aqueous cleavage of the Si-O bond of Si(OSiH3)2(O⁻)-OSiH3 (a cluster model of SiO2 in an alkali) by F⁻, associative attack at 1 molar etchant, with 3 more water molecules included explicitly
functional: ωB97M-V/SMD//B3LYP-D4
remark: this method missed its lab check; a structure keeps a stray imaginary mode; continuum solvation is poor at so high a charge
electronic energy of the second transition state relative to the separated reactants (Si-O forms and Si-O breaks): -2.1 kJ/mol